With HSE06, we obtain for TlMgGaO$_4$ (R3m) a computed band gap of 2.39 eV.
Calculations on double perovskite Cs$_2$NaScBr$_6$ with HSE06 yield a computed band gap of 4.54 eV.
With HSE06, we obtain for KBa$_4$Bi$_3$O (I4/mcm) a computed band gap of 1.34 eV.
With r²SCAN, we obtain for Li$_2$MgZnSb$_2$ (P$\bar{4}$m2) a computed band gap of 1.25 eV.
Calculations on LiNbCoGa (F-43m) with PBE yield a computed band gap of 0.84 eV.
Calculations on ZnBr$_2$ (P6$_3$mc) with HSE06 yield a computed band gap of 4.55 eV.
With HSE06, we obtain for YAsTe (Pnma) a computed band gap of 0.58 eV.
Calculations on HfReB$_4$ (Cmmm) with r²SCAN yield a computed band gap of 0.00 eV.
Calculations on CsNaI$_2$ (P4/nmm) with HSE06 yield a computed band gap of 4.32 eV.
Calculations on CrWSi$_4$N$_8$ (Pm) with r²SCAN yield a computed band gap of 1.31 eV.
Calculations on CaC$_2$O$_5$ (R$\bar{3}$c) with r²SCAN yield a computed band gap of 6.14 eV.
With HSE06, we obtain for AgSbCl (P$\bar{3}$m1) a computed band gap of 0.90 eV.